First-principles data

[PBE0] La₂Cl₃Br₃ in Pm, monoclinic: calculated smallest direct gap = 5.743 eV
[HSE06@PBE] GaBAs₂ in R3m, rhombohedral: calculated smallest direct gap = 0.841 eV
[PBE] TiMg₂SiO₆ in R3, rhombohedral, -1.2% uniaxial strain along [0001]: calculated smallest direct gap = 3.532 eV
[PBE] pyrochlore indium digermanate, +2.4% uniaxial strain along [111]: calculated smallest direct gap = 1.158 eV [measured: unstrained In2Ge2O7 (C2/m): band gap 4.43 eV]